Calculated properties

Li3Te4VO12 (P1, No. 1); DFT-PBE; directionally averaged hole effective mass (harmonic mean): 2.181 m₀
ordered Ba0.5Sr0.5Zr0.5Hf0.5O3 (F-43m, No. 216); DFT-PBEsol (remark: doubtful); directionally averaged hole effective mass (harmonic mean): 1.217 m₀
molybdenum disulphide, ultrathin sheet, strained -1.2% along both in-plane axes; GLLB-SC; directionally averaged hole effective mass (harmonic mean): 0.555 m₀
yttrium cadmium selenide Y2CdSe4 (Fd-3m, No. 227), pressurized to 1 GPa; DFT (LDA); directionally averaged hole effective mass (harmonic mean): 0.286 m₀
intermetallic HfTi2Ni3Sn3 (Imm2, No. 44); DFT-PBE; directionally averaged hole effective mass (harmonic mean): 0.816 m₀
In6Se5S (Cm, No. 8); r2SCAN+D3(BJ); directionally averaged hole effective mass (harmonic mean): 0.239 m₀
yttrium aluminum nitride Y5AlN6 (P31m, No. 157); DFT-PBEsol; directionally averaged hole effective mass (harmonic mean): 0.506 m₀
Sr2H3I (P-3m1, No. 164), uniaxial [1-100] strain of -2%; DFT-r2SCAN; directionally averaged hole effective mass (harmonic mean): 0.372 m₀
Zn2Ge2N3Cl3 (R3); PBEsol+D3 (remark: doubtful); directionally averaged hole effective mass (harmonic mean): 0.959 m₀
zirconium germanate (I-4m2, No. 119); DFT-PBE (remark: doubtful); directionally averaged hole effective mass (harmonic mean): 7.196 m₀
Sn2OF2 (C2/m, No. 12), (001) in-plane biaxial strain of +1%; DFT (LDA) (remark: doubtful: the k-points may have missed a band edge, or a crossing of bands); directionally averaged hole effective mass (harmonic mean): 1.020 m₀
potassium zinc lanthanum hydride KZnLaH6 (P3m1, No. 156); PBE+U; directionally averaged hole effective mass (harmonic mean): 0.532 m₀
ordered Ge0.75Si0.25O2 (P2, No. 3), +1% (001) biaxial strain, out-of-plane dimension fixed; DFT-r2SCAN (remark: doubtful); directionally averaged hole effective mass (harmonic mean): 1.039 m₀
alumotantite (aluminium tantalate); DFT-PBE; directionally averaged hole effective mass (harmonic mean): 1.533 m₀
InGaO3 (Cm); revPBE; directionally averaged hole effective mass (harmonic mean): 1.880 m₀
hexagonal tungsten(VI) oxide (P6/mmm, No. 191), pressurized to 1.5 GPa; DFT-r2SCAN; directionally averaged hole effective mass (harmonic mean): 1.860 m₀